Calculated properties

| formula | case | theory | remark | result |
|---|---|---|---|---|
| Ni(CO)<sub>3</sub> adsorbed on Ni-terminated δ-Ni<sub>2</sub>Si(100) (axes b < a < c) | - | RPBE//rev-vdW-DF2 | the same calculation in rev-vdW-DF2 missed its lab check | formation energy relative to Ni(s), CH<sub>4</sub>(g), H<sub>2</sub>O(g) and H<sub>2</sub>(g) 4.37 eV |
| missing Si atom near the interface of SiO<sub>2</sub> with Si(001) (model 3) | 4.8 Å into the Si from interface 2, at a site bonded to 4 Si | HSE | one site in one model; shallow levels aren't counted; a nearby site is lower; a lower state of another sort isn't counted; the defect moves or rebonds away from this site | equilibrium trap charge state with E<sub>F</sub> at E<sub>v</sub> of Si 1 e; defect charge state with the Fermi level at the Si conduction band edge -1 e |